Ir₂PtPd₂Ni₃Si₄ in Pm / DFT (PBE) / V/N: 13.3 Å^3/atom
W2Mo in P-3m1 / DFT (PBEsol) / V/N: 15.6 Å^3/atom
MgCd2ZnTe3S in P1 / DFT (PBEsol) / ρ: 5.112 g/cc / mean NN distance: 2.523 Å / lattice parameter a: 6.194 Å / cell length b: 6.199 Å / c: 7.525 Å / mean interatomic distance between tellurium and its 4 nearest neighbouring atoms: 2.754 Å
C40 TaSi₂(0001) in P6₂22, 6.6-Å-thick slab / vdW-DF-cx / N(E) within ~0.2 eV of EF: 0.849 states/eV per atom